MgGa₂GeN₄ (I4̄2m); r2SCAN+rVV10; ρ: 5.30 g/cc; ΔE vs. competing phases: 24 meV/atom; cohesive energy per atom: 4.62 eV per atom
Fe₅Ga₃Sn₂ intermetallic (Cmcm); r2SCAN meta-GGA; ρ: 7.87 g/cc; ΔE vs. competing phases: 130 meV/atom; cohesive energy per atom: 3.80 eV per atom; DOS at the Fermi level: 0.49 per eV per atom
Zn2SiSe4 (I-4); r2SCAN+rVV10; ρ: 4.93 g/cc; ΔE vs. competing phases: 13 meV/atom; cohesive energy per atom: 3.38 eV per atom
Ag8Cd4SnSi3Te8Se8 (C2); r2SCAN+rVV10; ρ: 5.78 g/cc; ΔE vs. competing phases: 65 meV/atom; cohesive energy per atom: 3.11 eV per atom
Nb₂Te₂Se (P2₁/m); r2SCAN+rVV10; ρ: 7.45 g/cc; ΔE vs. competing phases: 7 meV/atom; cohesive energy per atom: 4.96 eV per atom; DOS at the Fermi level: 0.46 per eV per atom
Zr₄SiC₂ (Cmcm); r2SCAN meta-GGA; ρ: 6.11 g/cc; ΔE vs. competing phases: 58 meV/atom; cohesive energy per atom: 6.98 eV per atom; DOS at the Fermi level: 0.44 per eV per atom
CdGaON (Pna21); r2SCAN+rVV10; ρ: 6.57 g/cc; ΔE vs. competing phases: 76 meV/atom; cohesive energy per atom: 3.95 eV per atom
Sr₄SiN₄ (P1̄); r2SCAN meta-GGA; ρ: 4.63 g/cc; ΔE vs. competing phases: 44 meV/atom; cohesive energy per atom: 4.46 eV per atom
Ca₂Ta₂O₇ (calcium pyrotantalate) (P2₁/c); r2SCAN meta-GGA; ρ: 5.74 g/cc; ΔE vs. competing phases: 146 meV/atom; cohesive energy per atom: 6.81 eV per atom
La3AsTe3 (P21/m); r2SCAN+rVV10; ρ: 5.66 g/cc; ΔE vs. competing phases: 112 meV/atom; cohesive energy per atom: 5.08 eV per atom
Sc₃Rh₂In₃ intermetallic (P6̄2m); r2SCAN meta-GGA; ρ: 7.20 g/cc; ΔE vs. competing phases: 22 meV/atom; cohesive energy per atom: 4.53 eV per atom; DOS at the Fermi level: 0.56 per eV per atom
Zr₇GeV₁₆O₅₆ (R3̄); r2SCAN meta-GGA; ρ: 2.97 g/cc; ΔE vs. competing phases: 4 meV/atom; cohesive energy per atom: 6.28 eV per atom
Sc2Rh5Sb (Pbam); r2SCAN meta-GGA; ρ: 9.70 g/cc; ΔE vs. competing phases: -108 meV/atom; cohesive energy per atom: 5.59 eV per atom; DOS at the Fermi level: 0.53 per eV per atom
La3Pt8Au (R3m); r2SCAN meta-GGA; ρ: 15.54 g/cc; ΔE vs. competing phases: -25 meV/atom; cohesive energy per atom: 6.08 eV per atom; DOS at the Fermi level: 0.56 per eV per atom
Ni₅SiB (Cc); r2SCAN meta-GGA; ρ: 7.78 g/cc; ΔE vs. competing phases: 70 meV/atom; cohesive energy per atom: 5.18 eV per atom; DOS at the Fermi level: 0.46 per eV per atom
Ag2HgSiSe4 (Pmn21); r2SCAN+rVV10; ρ: 6.24 g/cc; ΔE vs. competing phases: 18 meV/atom; cohesive energy per atom: 3.14 eV per atom